Relaxed structures from a DFT study of the reaction InCl(g) → InCl* (adsorption of a growth species) on clean InAs(001)-β2(2×4)

They can include metastable forms and reference structures, such as a clean host or a free molecule. Learned potentials proposed many of the starting structures, and made any amorphous part.

A slab (As56ClH24In45), relaxed in r2SCAN+rVV10 with the first 56 atoms held:
126
Lattice="17.2042 0 0 0 17.2042 0 0 0 25" pbc="T T F"
H 0.987 0 6
H 3.314 0 6
H 7.615 0 6
H 9.589 0 6
H 11.916 0 6
H 16.217 0 6
H 3.314 4.301 6
H 5.288 4.301 6
H 7.615 4.301 6
H 11.916 4.301 6
H 13.89 4.301 6
H 16.217 4.301 6
H 0.987 8.602 6
H 3.314 8.602 6
H 7.615 8.602 6
H 9.589 8.602 6
H 11.916 8.602 6
H 16.217 8.602 6
H 3.314 12.903 6
H 5.288 12.903 6
H 7.615 12.903 6
H 11.916 12.903 6
H 13.89 12.903 6
H 16.217 12.903 6
As 2.15 0 6.994
As 6.452 0 6.994
As 10.753 0 6.994
As 15.054 0 6.994
As 2.15 4.301 6.994
As 6.452 4.301 6.994
As 10.753 4.301 6.994
As 15.054 4.301 6.994
As 2.15 8.602 6.994
As 6.452 8.602 6.994
As 10.753 8.602 6.994
As 15.054 8.602 6.994
As 2.15 12.903 6.994
As 6.452 12.903 6.994
As 10.753 12.903 6.994
As 15.054 12.903 6.994
In 2.15 2.15 8.514
In 6.452 2.15 8.514
In 10.753 2.15 8.514
In 15.054 2.15 8.514
In 2.15 6.452 8.514
In 6.452 6.452 8.514
In 10.753 6.452 8.514
In 15.054 6.452 8.514
In 2.15 10.753 8.514
In 6.452 10.753 8.514
In 10.753 10.753 8.514
In 15.054 10.753 8.514
In 2.15 15.054 8.514
In 6.452 15.054 8.514
In 10.753 15.054 8.514
In 15.054 15.054 8.514
As 12.9 2.126 9.97
As 0.05 2.246 9.965
As 4.325 2.18 10.026
As 8.621 2.27 10.02
As 8.619 6.345 10.017
As 4.324 6.426 10.033
As 0.043 10.848 9.984
As 4.323 10.773 10.032
As 12.9 10.751 9.963
As 8.616 10.878 10.006
As 4.326 15.022 10.03
As 8.623 14.953 10.025
As 12.976 6.413 10.135
As 17.191 6.364 10.13
As 17.193 15.011 10.129
As 12.97 15.066 10.129
In 8.702 0.012 11.348
In 8.65 8.618 11.322
In 17.095 8.673 11.434
In 4.391 0.001 11.462
In 16.984 0.118 11.479
In 4.387 8.599 11.48
In 13.226 8.673 11.499
In 13.323 0.09 11.556
In 4.454 4.299 11.637
In 13.122 12.822 11.602
In 4.45 12.898 11.636
In 13.143 4.162 11.653
In 17.143 4.192 11.735
In 8.691 4.312 11.719
In 17.169 12.838 11.71
In 8.676 12.902 11.712
As 10.871 8.623 12.739
As 2.103 0.008 12.842
As 6.576 0 12.846
As 10.948 0.009 12.794
As 2.114 8.601 12.9
As 6.572 8.596 12.864
As 15.178 9.57 13.146
As 2.272 4.292 13.213
As 10.882 4.301 13.218
As 15.107 12.069 13.241
As 2.269 12.899 13.219
As 10.879 12.899 13.218
As 15.178 0.893 13.265
As 15.124 3.394 13.283
As 6.549 4.304 13.331
As 6.544 12.894 13.336
In 2.913 1.982 14.342
In 10.224 1.995 14.322
In 2.908 15.225 14.323
In 10.216 15.223 14.305
In 2.943 6.587 14.35
In 2.933 10.602 14.365
In 10.351 10.589 14.435
In 10.526 6.649 14.451
In 6.572 1.908 14.65
In 6.57 15.294 14.647
In 6.644 6.691 14.675
In 6.613 10.498 14.673
In 13.151 9.546 15.059
Cl 12.953 6.931 15.389
As 8.664 1.238 16.244
As 4.516 7.349 16.245
As 8.733 7.33 16.243
As 4.477 15.956 16.241
As 8.664 15.959 16.241
As 4.484 1.236 16.25
As 4.505 9.836 16.258
As 8.685 9.815 16.277

A slab (As56ClH24In45), relaxed in r2SCAN+rVV10 with the first 56 atoms held:
126
Lattice="17.2042 0 0 0 17.2042 0 0 0 25" pbc="T T F"
H 0.987 0 6
H 3.314 0 6
H 7.615 0 6
H 9.589 0 6
H 11.916 0 6
H 16.217 0 6
H 3.314 4.301 6
H 5.288 4.301 6
H 7.615 4.301 6
H 11.916 4.301 6
H 13.89 4.301 6
H 16.217 4.301 6
H 0.987 8.602 6
H 3.314 8.602 6
H 7.615 8.602 6
H 9.589 8.602 6
H 11.916 8.602 6
H 16.217 8.602 6
H 3.314 12.903 6
H 5.288 12.903 6
H 7.615 12.903 6
H 11.916 12.903 6
H 13.89 12.903 6
H 16.217 12.903 6
As 2.15 0 6.994
As 6.452 0 6.994
As 10.753 0 6.994
As 15.054 0 6.994
As 2.15 4.301 6.994
As 6.452 4.301 6.994
As 10.753 4.301 6.994
As 15.054 4.301 6.994
As 2.15 8.602 6.994
As 6.452 8.602 6.994
As 10.753 8.602 6.994
As 15.054 8.602 6.994
As 2.15 12.903 6.994
As 6.452 12.903 6.994
As 10.753 12.903 6.994
As 15.054 12.903 6.994
In 2.15 2.15 8.514
In 6.452 2.15 8.514
In 10.753 2.15 8.514
In 15.054 2.15 8.514
In 2.15 6.452 8.514
In 6.452 6.452 8.514
In 10.753 6.452 8.514
In 15.054 6.452 8.514
In 2.15 10.753 8.514
In 6.452 10.753 8.514
In 10.753 10.753 8.514
In 15.054 10.753 8.514
In 2.15 15.054 8.514
In 6.452 15.054 8.514
In 10.753 15.054 8.514
In 15.054 15.054 8.514
As 12.895 2.06 9.968
As 4.324 2.177 10.028
As 8.62 2.243 10.017
As 0.046 2.253 9.97
As 8.621 6.343 10.025
As 4.325 6.419 10.031
As 12.898 10.71 9.969
As 4.325 10.781 10.026
As 0.048 10.861 9.964
As 8.622 10.86 10.021
As 4.326 15.022 10.028
As 8.623 14.967 10.028
As 17.19 6.436 10.128
As 12.97 6.461 10.129
As 12.971 15.035 10.135
As 17.192 15.018 10.128
In 8.712 0.01 11.393
In 8.702 8.602 11.354
In 16.981 0.119 11.477
In 13.056 4.172 11.526
In 4.392 8.602 11.46
In 16.988 8.743 11.486
In 4.392 17.201 11.464
In 13.284 0.038 11.6
In 4.445 4.296 11.638
In 13.328 8.687 11.572
In 13.154 12.776 11.606
In 4.442 12.901 11.636
In 0.027 4.253 11.678
In 8.64 4.282 11.699
In 17.138 12.833 11.702
In 8.679 12.912 11.701
As 2.098 0 12.835
As 10.933 0.028 12.84
As 2.105 8.614 12.843
As 6.575 8.599 12.848
As 10.951 8.616 12.797
As 6.567 17.202 12.858
As 15.114 3.377 13.106
As 2.272 4.295 13.234
As 10.838 4.27 13.201
As 2.257 12.899 13.203
As 10.881 12.903 13.223
As 15.169 0.88 13.267
As 6.529 4.284 13.343
As 15.18 9.517 13.272
As 15.121 12.02 13.255
As 6.541 12.901 13.327
In 2.899 1.964 14.346
In 2.911 6.629 14.326
In 10.248 6.611 14.303
In 2.908 10.595 14.338
In 10.204 10.594 14.326
In 2.898 15.214 14.322
In 10.197 15.224 14.33
In 10.464 1.964 14.563
In 6.574 6.686 14.646
In 6.581 1.884 14.686
In 6.569 10.506 14.652
In 6.561 15.294 14.664
In 13.519 4.627 15.171
Cl 12.652 2.183 15.879
As 8.675 7.337 16.233
As 4.481 7.361 16.241
As 4.479 9.844 16.248
As 4.455 15.951 16.244
As 4.459 1.232 16.258
As 8.63 1.239 16.285
As 8.659 9.82 16.251
As 8.644 15.957 16.268

A slab (As56ClH24In45), relaxed in r2SCAN+rVV10 with the first 56 atoms held:
126
Lattice="17.2042 0 0 0 17.2042 0 0 0 25" pbc="T T F"
H 0.987 0 6
H 3.314 0 6
H 7.615 0 6
H 9.589 0 6
H 11.916 0 6
H 16.217 0 6
H 3.314 4.301 6
H 5.288 4.301 6
H 7.615 4.301 6
H 11.916 4.301 6
H 13.89 4.301 6
H 16.217 4.301 6
H 0.987 8.602 6
H 3.314 8.602 6
H 7.615 8.602 6
H 9.589 8.602 6
H 11.916 8.602 6
H 16.217 8.602 6
H 3.314 12.903 6
H 5.288 12.903 6
H 7.615 12.903 6
H 11.916 12.903 6
H 13.89 12.903 6
H 16.217 12.903 6
As 2.15 0 6.994
As 6.452 0 6.994
As 10.753 0 6.994
As 15.054 0 6.994
As 2.15 4.301 6.994
As 6.452 4.301 6.994
As 10.753 4.301 6.994
As 15.054 4.301 6.994
As 2.15 8.602 6.994
As 6.452 8.602 6.994
As 10.753 8.602 6.994
As 15.054 8.602 6.994
As 2.15 12.903 6.994
As 6.452 12.903 6.994
As 10.753 12.903 6.994
As 15.054 12.903 6.994
In 2.15 2.15 8.514
In 6.452 2.15 8.514
In 10.753 2.15 8.514
In 15.054 2.15 8.514
In 2.15 6.452 8.514
In 6.452 6.452 8.514
In 10.753 6.452 8.514
In 15.054 6.452 8.514
In 2.15 10.753 8.514
In 6.452 10.753 8.514
In 10.753 10.753 8.514
In 15.054 10.753 8.514
In 2.15 15.054 8.514
In 6.452 15.054 8.514
In 10.753 15.054 8.514
In 15.054 15.054 8.514
As 12.9 2.099 9.974
As 0.046 2.246 9.97
As 4.324 2.18 10.026
As 8.62 2.259 10.019
As 8.618 6.342 10.016
As 4.324 6.424 10.03
As 12.902 10.737 9.972
As 4.324 10.777 10.028
As 8.62 10.848 10.018
As 0.046 10.86 9.97
As 8.622 14.946 10.023
As 4.325 15.021 10.029
As 12.958 6.441 10.118
As 17.201 6.411 10.109
As 12.976 15.05 10.146
As 17.187 15.019 10.141
In 8.696 0.002 11.35
In 8.692 8.59 11.36
In 17.022 8.71 11.45
In 4.385 0 11.459
In 16.971 0.128 11.5
In 4.389 8.601 11.472
In 13.241 8.683 11.534
In 13.324 0.076 11.585
In 13.073 4.178 11.592
In 4.445 4.301 11.636
In 13.157 12.792 11.632
In 4.441 12.898 11.636
In 17.182 4.242 11.678
In 8.669 4.306 11.71
In 17.133 12.829 11.718
In 8.676 12.893 11.702
As 2.096 0.005 12.842
As 10.912 8.588 12.792
As 6.569 17.202 12.845
As 10.941 17.19 12.8
As 2.1 8.61 12.859
As 6.571 8.594 12.856
As 15.121 3.486 13.202
As 2.261 4.301 13.214
As 10.854 4.291 13.208
As 15.171 9.461 13.209
As 2.257 12.898 13.209
As 10.877 12.886 13.227
As 15.167 0.936 13.292
As 6.536 4.304 13.33
As 15.117 12.01 13.285
As 6.541 12.893 13.329
In 14.847 6.509 13.883
In 2.902 1.983 14.336
In 10.218 1.979 14.314
In 2.92 6.614 14.329
In 2.914 10.595 14.346
In 10.209 10.567 14.333
In 2.899 15.216 14.322
In 10.194 15.204 14.315
In 10.509 6.622 14.492
In 6.564 1.908 14.647
In 6.557 15.292 14.646
In 6.615 6.694 14.672
In 6.582 10.496 14.666
Cl 12.851 6.641 15.613
As 4.475 1.239 16.244
As 8.657 1.238 16.242
As 4.486 7.353 16.238
As 4.466 15.961 16.238
As 8.647 15.959 16.245
As 8.692 7.322 16.251
As 4.482 9.837 16.252
As 8.671 9.809 16.267

A slab (As56ClH24In45), relaxed in r2SCAN+rVV10 with the first 56 atoms held:
126
Lattice="17.2042 0 0 0 17.2042 0 0 0 25" pbc="T T F"
H 0.987 0 6
H 3.314 0 6
H 7.615 0 6
H 9.589 0 6
H 11.916 0 6
H 16.217 0 6
H 3.314 4.301 6
H 5.288 4.301 6
H 7.615 4.301 6
H 11.916 4.301 6
H 13.89 4.301 6
H 16.217 4.301 6
H 0.987 8.602 6
H 3.314 8.602 6
H 7.615 8.602 6
H 9.589 8.602 6
H 11.916 8.602 6
H 16.217 8.602 6
H 3.314 12.903 6
H 5.288 12.903 6
H 7.615 12.903 6
H 11.916 12.903 6
H 13.89 12.903 6
H 16.217 12.903 6
As 2.15 0 6.994
As 6.452 0 6.994
As 10.753 0 6.994
As 15.054 0 6.994
As 2.15 4.301 6.994
As 6.452 4.301 6.994
As 10.753 4.301 6.994
As 15.054 4.301 6.994
As 2.15 8.602 6.994
As 6.452 8.602 6.994
As 10.753 8.602 6.994
As 15.054 8.602 6.994
As 2.15 12.903 6.994
As 6.452 12.903 6.994
As 10.753 12.903 6.994
As 15.054 12.903 6.994
In 2.15 2.15 8.514
In 6.452 2.15 8.514
In 10.753 2.15 8.514
In 15.054 2.15 8.514
In 2.15 6.452 8.514
In 6.452 6.452 8.514
In 10.753 6.452 8.514
In 15.054 6.452 8.514
In 2.15 10.753 8.514
In 6.452 10.753 8.514
In 10.753 10.753 8.514
In 15.054 10.753 8.514
In 2.15 15.054 8.514
In 6.452 15.054 8.514
In 10.753 15.054 8.514
In 15.054 15.054 8.514
As 12.9 2.104 9.966
As 4.326 2.185 10.028
As 0.05 2.25 9.966
As 8.621 2.258 10.016
As 4.326 6.433 10.037
As 8.623 6.365 10.024
As 12.892 10.707 9.956
As 4.324 10.778 10.033
As 0.042 10.855 9.993
As 8.619 10.866 10.012
As 8.622 14.94 10.023
As 4.325 15.022 10.033
As 12.972 6.402 10.113
As 17.194 6.384 10.133
As 17.189 15.018 10.139
As 12.97 15.065 10.122
In 8.698 17.202 11.343
In 8.707 8.626 11.367
In 4.392 0.003 11.461
In 16.988 0.129 11.489
In 4.406 8.607 11.485
In 13.229 8.631 11.509
In 17.101 8.69 11.461
In 13.327 0.08 11.565
In 13.162 4.158 11.61
In 4.456 4.306 11.641
In 13.018 12.805 11.566
In 4.458 12.899 11.643
In 17.154 4.207 11.726
In 8.686 4.308 11.693
In 0.046 12.844 11.726
In 8.672 12.888 11.717
As 2.107 0.014 12.848
As 6.577 0.004 12.846
As 10.946 0.022 12.783
As 10.931 8.634 12.795
As 2.137 8.617 12.908
As 6.594 8.613 12.864
As 15.149 9.485 13.132
As 15.064 11.998 13.115
As 2.276 4.303 13.22
As 10.892 4.29 13.207
As 10.852 12.882 13.218
As 15.178 0.906 13.27
As 15.124 3.407 13.265
As 6.56 4.308 13.33
As 2.298 12.896 13.261
As 6.548 12.895 13.34
In 2.917 1.991 14.347
In 10.207 1.991 14.323
In 10.231 6.619 14.291
In 2.915 15.242 14.342
In 10.237 15.219 14.28
In 2.95 6.601 14.36
In 2.966 10.593 14.404
In 10.771 10.553 14.609
In 6.579 15.295 14.645
In 6.576 1.91 14.652
In 6.625 6.704 14.668
In 6.703 10.505 14.685
In 13.622 10.701 15.237
As 8.664 1.225 16.249
As 8.8 9.868 16.247
As 8.684 15.947 16.223
As 4.494 15.967 16.25
As 4.491 1.245 16.253
As 4.531 7.354 16.26
As 8.735 7.386 16.255
As 4.575 9.84 16.27
Cl 15.181 10.739 17.029

A slab (As56ClH24In45), relaxed in r2SCAN+rVV10 with the first 56 atoms held:
126
Lattice="17.2042 0 0 0 17.2042 0 0 0 25" pbc="T T F"
H 0.987 0 6
H 3.314 0 6
H 7.615 0 6
H 9.589 0 6
H 11.916 0 6
H 16.217 0 6
H 3.314 4.301 6
H 5.288 4.301 6
H 7.615 4.301 6
H 11.916 4.301 6
H 13.89 4.301 6
H 16.217 4.301 6
H 0.987 8.602 6
H 3.314 8.602 6
H 7.615 8.602 6
H 9.589 8.602 6
H 11.916 8.602 6
H 16.217 8.602 6
H 3.314 12.903 6
H 5.288 12.903 6
H 7.615 12.903 6
H 11.916 12.903 6
H 13.89 12.903 6
H 16.217 12.903 6
As 2.15 0 6.994
As 6.452 0 6.994
As 10.753 0 6.994
As 15.054 0 6.994
As 2.15 4.301 6.994
As 6.452 4.301 6.994
As 10.753 4.301 6.994
As 15.054 4.301 6.994
As 2.15 8.602 6.994
As 6.452 8.602 6.994
As 10.753 8.602 6.994
As 15.054 8.602 6.994
As 2.15 12.903 6.994
As 6.452 12.903 6.994
As 10.753 12.903 6.994
As 15.054 12.903 6.994
In 2.15 2.15 8.514
In 6.452 2.15 8.514
In 10.753 2.15 8.514
In 15.054 2.15 8.514
In 2.15 6.452 8.514
In 6.452 6.452 8.514
In 10.753 6.452 8.514
In 15.054 6.452 8.514
In 2.15 10.753 8.514
In 6.452 10.753 8.514
In 10.753 10.753 8.514
In 15.054 10.753 8.514
In 2.15 15.054 8.514
In 6.452 15.054 8.514
In 10.753 15.054 8.514
In 15.054 15.054 8.514
As 12.899 2.109 9.978
As 0.043 2.238 9.968
As 4.326 2.184 10.024
As 8.622 2.254 10.021
As 8.623 6.349 10.025
As 4.328 6.417 10.022
As 12.898 10.727 9.975
As 4.327 10.771 10.024
As 0.041 10.868 9.968
As 8.622 10.851 10.023
As 8.622 14.947 10.024
As 4.325 15.021 10.028
As 12.958 6.448 10.116
As 17.201 6.408 10.11
As 17.186 15.015 10.136
As 12.976 15.052 10.151
In 8.694 -0.001 11.359
In 8.688 8.6 11.372
In 17.052 8.723 11.449
In 4.381 0.002 11.452
In 16.979 0.119 11.5
In 4.385 8.589 11.462
In 13.277 8.669 11.536
In 13.332 0.084 11.584
In 13.125 4.2 11.584
In 4.44 4.306 11.638
In 13.166 12.784 11.627
In 4.431 12.893 11.628
In 0.032 4.223 11.679
In 8.666 4.3 11.708
In 17.142 12.833 11.722
In 8.666 12.897 11.708
As 2.12 8.597 12.821
As 10.934 8.601 12.825
As 2.097 17.2 12.839
As 6.563 17.202 12.846
As 10.942 17.201 12.805
As 6.558 8.594 12.857
As 15.136 3.487 13.202
As 2.286 4.303 13.199
As 10.877 4.293 13.227
As 15.17 9.455 13.213
As 2.254 12.894 13.209
As 10.874 12.889 13.227
As 15.181 0.936 13.292
As 6.534 4.304 13.33
As 15.127 12.006 13.284
As 6.526 12.893 13.328
In 15.477 6.492 13.876
In 2.872 1.99 14.325
In 10.188 1.977 14.327
In 10.165 6.606 14.324
In 2.879 10.575 14.334
In 10.175 10.586 14.342
In 2.894 15.21 14.32
In 10.189 15.211 14.317
In 2.572 6.626 14.504
In 6.541 1.909 14.647
In 6.545 15.291 14.646
In 6.481 6.694 14.672
In 6.522 10.496 14.667
Cl 0.243 6.546 15.645
As 4.449 1.242 16.235
As 4.402 7.331 16.243
As 8.611 7.343 16.248
As 4.455 15.963 16.237
As 8.636 15.956 16.247
As 8.63 1.235 16.252
As 4.43 9.817 16.256
As 8.62 9.829 16.261

A slab (As56ClH24In45), relaxed in r2SCAN+rVV10 with the first 56 atoms held:
126
Lattice="17.2042 0 0 0 17.2042 0 0 0 25" pbc="T T F"
H 0.987 0 6
H 3.314 0 6
H 7.615 0 6
H 9.589 0 6
H 11.916 0 6
H 16.217 0 6
H 3.314 4.301 6
H 5.288 4.301 6
H 7.615 4.301 6
H 11.916 4.301 6
H 13.89 4.301 6
H 16.217 4.301 6
H 0.987 8.602 6
H 3.314 8.602 6
H 7.615 8.602 6
H 9.589 8.602 6
H 11.916 8.602 6
H 16.217 8.602 6
H 3.314 12.903 6
H 5.288 12.903 6
H 7.615 12.903 6
H 11.916 12.903 6
H 13.89 12.903 6
H 16.217 12.903 6
As 2.15 0 6.994
As 6.452 0 6.994
As 10.753 0 6.994
As 15.054 0 6.994
As 2.15 4.301 6.994
As 6.452 4.301 6.994
As 10.753 4.301 6.994
As 15.054 4.301 6.994
As 2.15 8.602 6.994
As 6.452 8.602 6.994
As 10.753 8.602 6.994
As 15.054 8.602 6.994
As 2.15 12.903 6.994
As 6.452 12.903 6.994
As 10.753 12.903 6.994
As 15.054 12.903 6.994
In 2.15 2.15 8.514
In 6.452 2.15 8.514
In 10.753 2.15 8.514
In 15.054 2.15 8.514
In 2.15 6.452 8.514
In 6.452 6.452 8.514
In 10.753 6.452 8.514
In 15.054 6.452 8.514
In 2.15 10.753 8.514
In 6.452 10.753 8.514
In 10.753 10.753 8.514
In 15.054 10.753 8.514
In 2.15 15.054 8.514
In 6.452 15.054 8.514
In 10.753 15.054 8.514
In 15.054 15.054 8.514
As 12.896 2.1 9.968
As 4.324 2.173 10.023
As 8.623 2.245 10.017
As 0.049 2.259 9.965
As 4.324 6.429 10.026
As 8.623 6.357 10.021
As 12.894 10.714 9.972
As 0.047 10.849 9.962
As 4.326 10.774 10.028
As 8.621 10.856 10.023
As 8.622 14.95 10.026
As 4.327 15.031 10.031
As 12.97 6.449 10.135
As 17.192 6.41 10.13
As 12.968 15.044 10.141
As 17.191 15.02 10.126
In 8.682 8.606 11.369
In 8.687 17.201 11.369
In 4.393 0.003 11.474
In 16.987 0.128 11.471
In 4.387 8.6 11.475
In 16.983 8.721 11.475
In 13.331 0.072 11.565
In 13.19 4.179 11.577
In 4.426 4.3 11.619
In 13.327 8.68 11.562
In 13.157 12.781 11.609
In 4.433 12.901 11.626
In 17.155 4.228 11.711
In 8.669 4.298 11.681
In 17.125 12.83 11.685
In 8.67 12.901 11.708
As 2.098 0.029 12.843
As 2.094 8.592 12.846
As 10.938 8.617 12.807
As 10.941 17.188 12.809
As 6.571 0.037 12.876
As 6.565 8.565 12.876
As 2.27 4.3 13.228
As 10.902 4.288 13.174
As 2.235 12.9 13.172
As 10.869 12.892 13.238
As 15.181 0.913 13.262
As 15.126 3.416 13.251
As 6.535 4.298 13.292
As 15.176 9.514 13.262
As 15.119 12.017 13.254
As 6.531 12.9 13.321
In 10.222 1.996 14.295
In 10.221 6.592 14.275
In 2.866 10.601 14.314
In 2.864 15.209 14.294
In 10.172 15.211 14.335
In 2.906 1.989 14.375
In 2.904 6.618 14.359
In 10.174 10.583 14.35
In 6.535 10.502 14.649
In 6.531 15.299 14.644
In 6.492 1.953 14.701
In 6.491 6.643 14.696
As 8.661 1.267 16.228
As 8.664 7.316 16.217
As 4.436 9.905 16.235
As 4.427 15.895 16.224
As 4.453 1.169 16.288
As 4.449 7.426 16.28
As 8.615 9.834 16.274
As 8.616 15.952 16.267
In 8.467 4.292 16.792
Cl 5.96 4.298 17.04
